DFT results

[r2SCAN+rVV10] BeGeW2Te6 (#2): density = 7.43 g/cm³, energy above competing phases = 33 meV/atom, cohesive energy = 4.12 eV/atom, states at Fermi level = 0.08 per eV per atom
[r2SCAN+rVV10] BeCd2HgTe4 (#111): density = 6.55 g/cm³, energy above competing phases = 134 meV/atom, cohesive energy = 2.44 eV/atom